Formula  Symmetry  System  Functional  Remark  Result
Mg3PBr3  #6  -  DFT (PBEsol)  -  formation energy per atom -1.2 eV per atom
HfZrGe2As2  #99  -  DFT (PBEsol)  -  formation energy per atom -0.8 eV per atom
CaZnGe  #216  -  HSE06 hybrid DFT  -  theoretical energy gap 0.0 eV
RbLi2BiBr3Cl3  #1  -  r2SCAN meta-GGA  -  average volume per atom 32 Å^3/atom
InGa2AlSb4  P-42m  -1% biaxial strain in the (001) plane  r2SCAN meta-GGA  -  min. optical phonon freq. at Γ (imag. as negative) 47.83 cm^-1
SnSi4C3Ge2  Cm  -  r2SCAN meta-GGA  -  average DOS within approximately ±0.2 eV of the Fermi level 0.089 states/eV per atom
Ti3Mn2Fe  P4/mmm  -  DFT (PBEsol)  -  formation energy per atom -0.4 eV per atom
YLuO3  #155  -  r²SCAN+D3(BJ)-ATM  -  theoretical direct band gap 4.847 eV
Rb2NaIrCl6  #87  -  DFT (PBEsol)  -  formation energy per atom -1.4 eV per atom
MoRu2IrAl2  #107  -  r2SCAN meta-GGA  -  formation energy per atom -0.6 eV per atom
Cd3Hg2SeTe4  #160  -  DFT (PBEsol)  -  G_VRH 13.97 GPa; Young's modulus (Voigt–Reuss–Hill average) 37.83 GPa; elastic constant C11 66.01 GPa; elastic constant C12 34.04 GPa; elastic constant C13 29.47 GPa; elastic constant C33 69.35 GPa
Ti4CoCuAl4  Amm2  -  DFT (PBEsol)  -  theoretical energy gap 0.0 eV
AsNO  #9  -  PET-OMAD-S (machine-learned potential)  -  orientation-averaged phonon thermal conductivity at 300 K 25.35 W/(m·K); mean κ_lat of the monoisotopic crystal at T = 300 K 25.36 W/(m·K)
CaGe3S4  #6  biaxial ε∥ = -1.2%, (010) plane  rVV10  -  E_strained − E_unstrained 1.741 meV per atom; average in-plane stress (σxx + σyy)/2 (tensile > 0) -1.062 GPa
In3Ga  #221  -  PET-OMAD-S (machine-learned potential)  without LO-TO splitting  highest optical phonon frequency at Γ 116 cm^-1
BeCd2ZnTe4  R3m  +3% biaxial strain in the (0001) plane, other dimensions held  DFT (PBEsol)  -  min. optical phonon freq. at Γ (imag. as negative) 28.08 cm^-1